crystal; space group; method; absorptive part of the interband relative permittivity at 0.5 eV; absorptive part of the interband relative permittivity at 0.75 eV; absorptive part of the interband relative permittivity at 1 eV; absorptive part of the interband relative permittivity at 1.25 eV; absorptive part of the interband relative permittivity at 1.5 eV; absorptive part of the interband relative permittivity at 2 eV
Pd5Bi3; Cmcm; r²SCAN; 98; 74; 51; 35; 29; 20